Calculated properties

LaYTa₂O₈ (C2), Zr incorporated on the Ta sublattice (Zr_Ta) (site 1 of 2), 1 in 4 | DFT (r2SCAN) | lattice constant a: 7.178 Å | lattice constant b: 11.19 Å | lattice constant c: 5.167 Å | mean distance from the doped site to its 4 nearest neighbours: 2.024 Å | change in volume per atom: 0.865 %